First-principles data

trigonal Bi2Mg4O9 [P-3c1, #165], temperature: 300, grain: 20, mass of: Bi, mass: 121.8 by Boltzmann equation in r²SCAN, with Bi's mass set to 121.8 => Tr(κ_ph)/3 at T = 300 K from the phonon Boltzmann equation at the r2SCAN level, with one atomic species assigned a different mass 8.87 W m-1 K-1, lattice thermal conductivity along the most conductive direction at 300 K (BTE, r2SCAN, atomic mass of one element changed) 9.57 W m-1 K-1, lowest directional κ_L at 300 K (r2SCAN, phonon BTE, mass of one element altered) 8.51 W m-1 K-1, κ_L,max/κ_L,min at 300 K (r²SCAN, BTE, mass of one element modified) 1.12, direction-averaged κ_L at 300 K without isotope scattering (r2SCAN phonon BTE, modified atomic mass for one element) 8.95 W m-1 K-1, mean phonon Γ/ω at 300 K (r2SCAN BTE, atomic mass of one species altered) 1.30 %
Hf6ON [R-3], temperature: 300, mass of: O, mass: 100.0 by Boltzmann equation in r²SCAN, with O's mass set to 100 (remark: without scattering by electrons; metallic, and in good metals electrons carry most of the heat; the lattice part leaves out scattering by electrons, so may be too high) => Tr(κ_ph)/3 at T = 300 K from the phonon Boltzmann equation at the r2SCAN level, with one atomic species assigned a different mass 11.25 W m-1 K-1, lattice thermal conductivity along the most conductive direction at 300 K (BTE, r2SCAN, atomic mass of one element changed) 12.75 W m-1 K-1, lowest directional κ_L at 300 K (r2SCAN, phonon BTE, mass of one element altered) 10.49 W m-1 K-1, κ_L,max/κ_L,min at 300 K (r²SCAN, BTE, mass of one element modified) 1.22, direction-averaged κ_L at 300 K without isotope scattering (r2SCAN phonon BTE, modified atomic mass for one element) 11.52 W m-1 K-1, κ_L along a at 300 K (BTE, r2SCAN, one element's mass modified) 10.49 W m-1 K-1
triclinic Al2Ge4O10(O2) [P-1, #2], temperature: 300, grain: 20, mass of: Al, mass: 69.7 by Boltzmann equation in r²SCAN+rVV10, with Al's mass set to 69.7 => Tr(κ_ph)/3 at T = 300 K from the phonon Boltzmann equation at the r2SCAN level, with one atomic species assigned a different mass 14.10 W m-1 K-1, lattice thermal conductivity along the most conductive direction at 300 K (BTE, r2SCAN, atomic mass of one element changed) 21.83 W m-1 K-1, lowest directional κ_L at 300 K (r2SCAN, phonon BTE, mass of one element altered) 3.71 W m-1 K-1, κ_L,max/κ_L,min at 300 K (r²SCAN, BTE, mass of one element modified) 5.88, direction-averaged κ_L at 300 K without isotope scattering (r2SCAN phonon BTE, modified atomic mass for one element) 14.33 W m-1 K-1, mean phonon Γ/ω at 300 K (r2SCAN BTE, atomic mass of one species altered) 1.27 %
tetragonal MgSnP2 [I-42d, #122], temperature: 300, mass of: Mg, mass: 112.4 by Boltzmann equation in r²SCAN, with Mg's mass set to 112.4 => Tr(κ_ph)/3 at T = 300 K from the phonon Boltzmann equation at the r2SCAN level, with one atomic species assigned a different mass 25.24 W m-1 K-1, lattice thermal conductivity along the most conductive direction at 300 K (BTE, r2SCAN, atomic mass of one element changed) 26.67 W m-1 K-1, lowest directional κ_L at 300 K (r2SCAN, phonon BTE, mass of one element altered) 24.52 W m-1 K-1, κ_L,max/κ_L,min at 300 K (r²SCAN, BTE, mass of one element modified) 1.09, direction-averaged κ_L at 300 K without isotope scattering (r2SCAN phonon BTE, modified atomic mass for one element) 28.11 W m-1 K-1, mean phonon Γ/ω at 300 K (r2SCAN BTE, atomic mass of one species altered) 0.38 %
orthorhombic Ca2SnO4 [Pbam, #55], temperature: 300, grain: 20, mass of: Sn, mass: 195.1 by Boltzmann equation in r²SCAN, with Sn's mass set to 195.1 => Tr(κ_ph)/3 at T = 300 K from the phonon Boltzmann equation at the r2SCAN level, with one atomic species assigned a different mass 10.89 W m-1 K-1, lattice thermal conductivity along the most conductive direction at 300 K (BTE, r2SCAN, atomic mass of one element changed) 16.86 W m-1 K-1, lowest directional κ_L at 300 K (r2SCAN, phonon BTE, mass of one element altered) 7.79 W m-1 K-1, κ_L,max/κ_L,min at 300 K (r²SCAN, BTE, mass of one element modified) 2.16, direction-averaged κ_L at 300 K without isotope scattering (r2SCAN phonon BTE, modified atomic mass for one element) 11.15 W m-1 K-1, mean phonon Γ/ω at 300 K (r2SCAN BTE, atomic mass of one species altered) 1.45 %
rhombohedral CaHgO2 [R-3m, #166], temperature: 300, mass of: Hg, mass: 40.0 by Boltzmann equation in r²SCAN, with Hg's mass set to 40 => Tr(κ_ph)/3 at T = 300 K from the phonon Boltzmann equation at the r2SCAN level, with one atomic species assigned a different mass 21.45 W m-1 K-1, lattice thermal conductivity along the most conductive direction at 300 K (BTE, r2SCAN, atomic mass of one element changed) 27.51 W m-1 K-1, lowest directional κ_L at 300 K (r2SCAN, phonon BTE, mass of one element altered) 18.41 W m-1 K-1, κ_L,max/κ_L,min at 300 K (r²SCAN, BTE, mass of one element modified) 1.49, direction-averaged κ_L at 300 K without isotope scattering (r2SCAN phonon BTE, modified atomic mass for one element) 21.69 W m-1 K-1, mean phonon Γ/ω at 300 K (r2SCAN BTE, atomic mass of one species altered) 1.51 %
tetragonal Cd2SnSiAs4 [I-4, #82], temperature: 300, mass of: Cd, mass: 65.4 by Boltzmann equation in r²SCAN, with Cd's mass set to 65.4 => Tr(κ_ph)/3 at T = 300 K from the phonon Boltzmann equation at the r2SCAN level, with one atomic species assigned a different mass 7.77 W m-1 K-1, lattice thermal conductivity along the most conductive direction at 300 K (BTE, r2SCAN, atomic mass of one element changed) 8.03 W m-1 K-1, lowest directional κ_L at 300 K (r2SCAN, phonon BTE, mass of one element altered) 7.27 W m-1 K-1, κ_L,max/κ_L,min at 300 K (r²SCAN, BTE, mass of one element modified) 1.10, direction-averaged κ_L at 300 K without isotope scattering (r2SCAN phonon BTE, modified atomic mass for one element) 7.87 W m-1 K-1, mean phonon Γ/ω at 300 K (r2SCAN BTE, atomic mass of one species altered) 1.03 %
Al2GeTe [I-42d], temperature: 300, mass of: Al, mass: 69.7 by Boltzmann equation in r²SCAN+rVV10, with Al's mass set to 69.7 => Tr(κ_ph)/3 at T = 300 K from the phonon Boltzmann equation at the r2SCAN level, with one atomic species assigned a different mass 13.83 W m-1 K-1, lattice thermal conductivity along the most conductive direction at 300 K (BTE, r2SCAN, atomic mass of one element changed) 14.04 W m-1 K-1, lowest directional κ_L at 300 K (r2SCAN, phonon BTE, mass of one element altered) 13.43 W m-1 K-1, κ_L,max/κ_L,min at 300 K (r²SCAN, BTE, mass of one element modified) 1.05, direction-averaged κ_L at 300 K without isotope scattering (r2SCAN phonon BTE, modified atomic mass for one element) 14.20 W m-1 K-1, mean phonon Γ/ω at 300 K (r2SCAN BTE, atomic mass of one species altered) 0.79 %
cubic Sr4GeP4 [P-43n, #218], temperature: 300, mass of: P, mass: 74.9 by Boltzmann equation in r²SCAN+rVV10, with P's mass set to 74.9 => Tr(κ_ph)/3 at T = 300 K from the phonon Boltzmann equation at the r2SCAN level, with one atomic species assigned a different mass 2.04 W m-1 K-1, lattice thermal conductivity along the most conductive direction at 300 K (BTE, r2SCAN, atomic mass of one element changed) 2.04 W m-1 K-1, lowest directional κ_L at 300 K (r2SCAN, phonon BTE, mass of one element altered) 2.04 W m-1 K-1, κ_L,max/κ_L,min at 300 K (r²SCAN, BTE, mass of one element modified) 1.00, direction-averaged κ_L at 300 K without isotope scattering (r2SCAN phonon BTE, modified atomic mass for one element) 2.05 W m-1 K-1, mean phonon Γ/ω at 300 K (r2SCAN BTE, atomic mass of one species altered) 1.41 %
tetragonal In2AlSb3 [I-4m2, #119], temperature: 300, mass of: Al, mass: 62.0 by Boltzmann equation in r²SCAN+rVV10, with Al's mass set to 62 => Tr(κ_ph)/3 at T = 300 K from the phonon Boltzmann equation at the r2SCAN level, with one atomic species assigned a different mass 11.38 W m-1 K-1, lattice thermal conductivity along the most conductive direction at 300 K (BTE, r2SCAN, atomic mass of one element changed) 12.97 W m-1 K-1, lowest directional κ_L at 300 K (r2SCAN, phonon BTE, mass of one element altered) 8.19 W m-1 K-1, κ_L,max/κ_L,min at 300 K (r²SCAN, BTE, mass of one element modified) 1.58, direction-averaged κ_L at 300 K without isotope scattering (r2SCAN phonon BTE, modified atomic mass for one element) 11.43 W m-1 K-1, mean phonon Γ/ω at 300 K (r2SCAN BTE, atomic mass of one species altered) 0.80 %
tetragonal CaCdZn2O4 [I-42m, #121], temperature: 300, mass of: Ca, mass: 24.3 by Boltzmann equation in r²SCAN, with Ca's mass set to 24.3 => Tr(κ_ph)/3 at T = 300 K from the phonon Boltzmann equation at the r2SCAN level, with one atomic species assigned a different mass 9.43 W m-1 K-1, lattice thermal conductivity along the most conductive direction at 300 K (BTE, r2SCAN, atomic mass of one element changed) 10.78 W m-1 K-1, lowest directional κ_L at 300 K (r2SCAN, phonon BTE, mass of one element altered) 6.72 W m-1 K-1, κ_L,max/κ_L,min at 300 K (r²SCAN, BTE, mass of one element modified) 1.60, direction-averaged κ_L at 300 K without isotope scattering (r2SCAN phonon BTE, modified atomic mass for one element) 9.74 W m-1 K-1, mean phonon Γ/ω at 300 K (r2SCAN BTE, atomic mass of one species altered) 1.40 %
GaAlN2 [P3m1], temperature: 300, mass of: Ga, mass: 209.0 by Boltzmann equation in r²SCAN, with Ga's mass set to 209 => Tr(κ_ph)/3 at T = 300 K from the phonon Boltzmann equation at the r2SCAN level, with one atomic species assigned a different mass 131.01 W m-1 K-1, lattice thermal conductivity along the most conductive direction at 300 K (BTE, r2SCAN, atomic mass of one element changed) 152.15 W m-1 K-1, lowest directional κ_L at 300 K (r2SCAN, phonon BTE, mass of one element altered) 88.74 W m-1 K-1, κ_L,max/κ_L,min at 300 K (r²SCAN, BTE, mass of one element modified) 1.71, direction-averaged κ_L at 300 K without isotope scattering (r2SCAN phonon BTE, modified atomic mass for one element) 152.47 W m-1 K-1, mean phonon Γ/ω at 300 K (r2SCAN BTE, atomic mass of one species altered) 0.30 %
monoclinic AgAlSeS [Cc, #9], temperature: 300, mass of: Ag, mass: 65.0 by Boltzmann equation in r²SCAN+rVV10, with Ag's mass set to 65 => Tr(κ_ph)/3 at T = 300 K from the phonon Boltzmann equation at the r2SCAN level, with one atomic species assigned a different mass 0.90 W m-1 K-1, lattice thermal conductivity along the most conductive direction at 300 K (BTE, r2SCAN, atomic mass of one element changed) 1.02 W m-1 K-1, lowest directional κ_L at 300 K (r2SCAN, phonon BTE, mass of one element altered) 0.84 W m-1 K-1, κ_L,max/κ_L,min at 300 K (r²SCAN, BTE, mass of one element modified) 1.21, direction-averaged κ_L at 300 K without isotope scattering (r2SCAN phonon BTE, modified atomic mass for one element) 0.90 W m-1 K-1, mean phonon Γ/ω at 300 K (r2SCAN BTE, atomic mass of one species altered) 4.60 %
tetragonal Ag2GaAlS4 [I-4, #82], temperature: 300, mass of: Al, mass: 69.7 by Boltzmann equation in r²SCAN, with Al's mass set to 69.7 => Tr(κ_ph)/3 at T = 300 K from the phonon Boltzmann equation at the r2SCAN level, with one atomic species assigned a different mass 1.01 W m-1 K-1, lattice thermal conductivity along the most conductive direction at 300 K (BTE, r2SCAN, atomic mass of one element changed) 1.06 W m-1 K-1, lowest directional κ_L at 300 K (r2SCAN, phonon BTE, mass of one element altered) 0.93 W m-1 K-1, κ_L,max/κ_L,min at 300 K (r²SCAN, BTE, mass of one element modified) 1.13, direction-averaged κ_L at 300 K without isotope scattering (r2SCAN phonon BTE, modified atomic mass for one element) 1.02 W m-1 K-1, mean phonon Γ/ω at 300 K (r2SCAN BTE, atomic mass of one species altered) 3.66 %
kesterite Cu2BeSnSe4, temperature: 300, grain: 20, mass of: Be, mass: 65.0 by Boltzmann equation in r²SCAN+rVV10, with Be's mass set to 65 => Tr(κ_ph)/3 at T = 300 K from the phonon Boltzmann equation at the r2SCAN level, with one atomic species assigned a different mass 6.27 W m-1 K-1, lattice thermal conductivity along the most conductive direction at 300 K (BTE, r2SCAN, atomic mass of one element changed) 6.30 W m-1 K-1, lowest directional κ_L at 300 K (r2SCAN, phonon BTE, mass of one element altered) 6.21 W m-1 K-1, κ_L,max/κ_L,min at 300 K (r²SCAN, BTE, mass of one element modified) 1.01, direction-averaged κ_L at 300 K without isotope scattering (r2SCAN phonon BTE, modified atomic mass for one element) 6.33 W m-1 K-1, mean phonon Γ/ω at 300 K (r2SCAN BTE, atomic mass of one species altered) 2.02 %
sulvanite-type Cu3TaSe4, temperature: 300, mass of: Ta, mass: 50.9 by Boltzmann equation in r²SCAN+rVV10, with Ta's mass set to 50.9 => Tr(κ_ph)/3 at T = 300 K from the phonon Boltzmann equation at the r2SCAN level, with one atomic species assigned a different mass 5.76 W m-1 K-1, lattice thermal conductivity along the most conductive direction at 300 K (BTE, r2SCAN, atomic mass of one element changed) 5.76 W m-1 K-1, lowest directional κ_L at 300 K (r2SCAN, phonon BTE, mass of one element altered) 5.76 W m-1 K-1, κ_L,max/κ_L,min at 300 K (r²SCAN, BTE, mass of one element modified) 1.00, direction-averaged κ_L at 300 K without isotope scattering (r2SCAN phonon BTE, modified atomic mass for one element) 5.90 W m-1 K-1, mean phonon Γ/ω at 300 K (r2SCAN BTE, atomic mass of one species altered) 1.23 %
monoclinic Zn3Se2S [Cc, #9], temperature: 300, grain: 20, mass of: S, mass: 79.0 by Boltzmann equation in r²SCAN, with S's mass set to 79 => Tr(κ_ph)/3 at T = 300 K from the phonon Boltzmann equation at the r2SCAN level, with one atomic species assigned a different mass 16.89 W m-1 K-1, lattice thermal conductivity along the most conductive direction at 300 K (BTE, r2SCAN, atomic mass of one element changed) 17.79 W m-1 K-1, lowest directional κ_L at 300 K (r2SCAN, phonon BTE, mass of one element altered) 16.33 W m-1 K-1, κ_L,max/κ_L,min at 300 K (r²SCAN, BTE, mass of one element modified) 1.09, direction-averaged κ_L at 300 K without isotope scattering (r2SCAN phonon BTE, modified atomic mass for one element) 17.68 W m-1 K-1, mean phonon Γ/ω at 300 K (r2SCAN BTE, atomic mass of one species altered) 0.90 %
cubic ordered Mg0.25Zn0.75S [P-43m, #215], temperature: 300, mass of: Mg, mass: 65.4 by Boltzmann equation in r²SCAN+rVV10, with Mg's mass set to 65.4 => Tr(κ_ph)/3 at T = 300 K from the phonon Boltzmann equation at the r2SCAN level, with one atomic species assigned a different mass 28.54 W m-1 K-1, lattice thermal conductivity along the most conductive direction at 300 K (BTE, r2SCAN, atomic mass of one element changed) 28.54 W m-1 K-1, lowest directional κ_L at 300 K (r2SCAN, phonon BTE, mass of one element altered) 28.54 W m-1 K-1, κ_L,max/κ_L,min at 300 K (r²SCAN, BTE, mass of one element modified) 1.00, direction-averaged κ_L at 300 K without isotope scattering (r2SCAN phonon BTE, modified atomic mass for one element) 31.56 W m-1 K-1, mean phonon Γ/ω at 300 K (r2SCAN BTE, atomic mass of one species altered) 1.63 %
PtSnO4 [P2/m], temperature: 300, mass of: Sn, mass: 195.1 by Boltzmann equation in r²SCAN, with Sn's mass set to 195.1 => Tr(κ_ph)/3 at T = 300 K from the phonon Boltzmann equation at the r2SCAN level, with one atomic species assigned a different mass 26.29 W m-1 K-1, lattice thermal conductivity along the most conductive direction at 300 K (BTE, r2SCAN, atomic mass of one element changed) 37.14 W m-1 K-1, lowest directional κ_L at 300 K (r2SCAN, phonon BTE, mass of one element altered) 18.92 W m-1 K-1, κ_L,max/κ_L,min at 300 K (r²SCAN, BTE, mass of one element modified) 1.96, direction-averaged κ_L at 300 K without isotope scattering (r2SCAN phonon BTE, modified atomic mass for one element) 27.06 W m-1 K-1, mean phonon Γ/ω at 300 K (r2SCAN BTE, atomic mass of one species altered) 1.02 %
tetragonal BeGeAs2 [I-42d, #122], temperature: 300, mass of: Be, mass: 65.4 by Boltzmann equation in r²SCAN, with Be's mass set to 65.4 => Tr(κ_ph)/3 at T = 300 K from the phonon Boltzmann equation at the r2SCAN level, with one atomic species assigned a different mass 37.30 W m-1 K-1, lattice thermal conductivity along the most conductive direction at 300 K (BTE, r2SCAN, atomic mass of one element changed) 37.43 W m-1 K-1, lowest directional κ_L at 300 K (r2SCAN, phonon BTE, mass of one element altered) 37.05 W m-1 K-1, κ_L,max/κ_L,min at 300 K (r²SCAN, BTE, mass of one element modified) 1.01, direction-averaged κ_L at 300 K without isotope scattering (r2SCAN phonon BTE, modified atomic mass for one element) 38.29 W m-1 K-1, mean phonon Γ/ω at 300 K (r2SCAN BTE, atomic mass of one species altered) 0.40 %
orthorhombic PtSiSb [Pbca, #61], temperature: 300, mass of: Si, mass: 122.0 by Boltzmann equation in r²SCAN, with Si's mass set to 122 => Tr(κ_ph)/3 at T = 300 K from the phonon Boltzmann equation at the r2SCAN level, with one atomic species assigned a different mass 10.43 W m-1 K-1, lattice thermal conductivity along the most conductive direction at 300 K (BTE, r2SCAN, atomic mass of one element changed) 12.62 W m-1 K-1, lowest directional κ_L at 300 K (r2SCAN, phonon BTE, mass of one element altered) 8.41 W m-1 K-1, κ_L,max/κ_L,min at 300 K (r²SCAN, BTE, mass of one element modified) 1.50, direction-averaged κ_L at 300 K without isotope scattering (r2SCAN phonon BTE, modified atomic mass for one element) 10.56 W m-1 K-1, mean phonon Γ/ω at 300 K (r2SCAN BTE, atomic mass of one species altered) 0.34 %
chalcopyrite CuGaTe2 [I-42d, #122], temperature: 300, mass of: Cu, mass: 107.9 by Boltzmann equation in r²SCAN+rVV10, with Cu's mass set to 107.9 => Tr(κ_ph)/3 at T = 300 K from the phonon Boltzmann equation at the r2SCAN level, with one atomic species assigned a different mass 7.85 W m-1 K-1, lattice thermal conductivity along the most conductive direction at 300 K (BTE, r2SCAN, atomic mass of one element changed) 7.97 W m-1 K-1, lowest directional κ_L at 300 K (r2SCAN, phonon BTE, mass of one element altered) 7.79 W m-1 K-1, κ_L,max/κ_L,min at 300 K (r²SCAN, BTE, mass of one element modified) 1.02, direction-averaged κ_L at 300 K without isotope scattering (r2SCAN phonon BTE, modified atomic mass for one element) 7.95 W m-1 K-1, mean phonon Γ/ω at 300 K (r2SCAN BTE, atomic mass of one species altered) 1.20 %
tetragonal Ag2CdGeTe4 [I-4, #82], temperature: 300, mass of: Cd, mass: 280.0 by Boltzmann equation in r²SCAN, with Cd's mass set to 280 => Tr(κ_ph)/3 at T = 300 K from the phonon Boltzmann equation at the r2SCAN level, with one atomic species assigned a different mass 0.94 W m-1 K-1, lattice thermal conductivity along the most conductive direction at 300 K (BTE, r2SCAN, atomic mass of one element changed) 0.96 W m-1 K-1, lowest directional κ_L at 300 K (r2SCAN, phonon BTE, mass of one element altered) 0.93 W m-1 K-1, κ_L,max/κ_L,min at 300 K (r²SCAN, BTE, mass of one element modified) 1.03, direction-averaged κ_L at 300 K without isotope scattering (r2SCAN phonon BTE, modified atomic mass for one element) 0.95 W m-1 K-1, mean phonon Γ/ω at 300 K (r2SCAN BTE, atomic mass of one species altered) 4.94 %
monoclinic Mg2HgTe3 [Cc, #9], temperature: 300, mass of: Hg, mass: 24.3 by Boltzmann equation in r²SCAN+rVV10, with Hg's mass set to 24.3 => Tr(κ_ph)/3 at T = 300 K from the phonon Boltzmann equation at the r2SCAN level, with one atomic species assigned a different mass 3.49 W m-1 K-1, lattice thermal conductivity along the most conductive direction at 300 K (BTE, r2SCAN, atomic mass of one element changed) 3.63 W m-1 K-1, lowest directional κ_L at 300 K (r2SCAN, phonon BTE, mass of one element altered) 3.35 W m-1 K-1, κ_L,max/κ_L,min at 300 K (r²SCAN, BTE, mass of one element modified) 1.08, direction-averaged κ_L at 300 K without isotope scattering (r2SCAN phonon BTE, modified atomic mass for one element) 3.53 W m-1 K-1, mean phonon Γ/ω at 300 K (r2SCAN BTE, atomic mass of one species altered) 3.15 %